Computed values

| compound | system | method | result |
|---|---|---|---|
| ligand-exchange pathway from Hf(CH3)I3 + Al(CH3)3 to Hf(CH3)2I2 + Al(CH3)2I in the gas phase | - | ωB97X-D3(BJ) | d(Hf–C) of the new bond in the first product 2.18 Å; Mayer bond order of the first product's new hafnium–carbon bond 1.09; q_Hirshfeld(Hf) in product 1 0.60 e; interatomic distance R(Al-I) of the newly created bond in the second product 2.47 Å; second-product Mayer bond order for the newly created Al–I bond 1.13; Hirshfeld partial charge q(Al) in the second product 0.53 e |
| the reactant complex of the gas-phase protolysis Hf(N(CH3)2)3Cp + N2H4 → Hf(N(CH3)2)3(NH2NH) + CpH | singlet | ωB97X-D3(BJ) | Hf–C distance (bond broken in the reaction) 2.51 Å; Mayer bond order of the Hf–C bond broken in the reaction 1.70; H–N distance (bond broken in the reaction) 1.01 Å; Mayer bond order of the H–N bond broken in the reaction 0.95; distance between the Hf and N atoms that become bonded in the reaction 2.52 Å; hafnium-nitrogen bond order from Mayer analysis for the bond that the reaction forms 0.36 |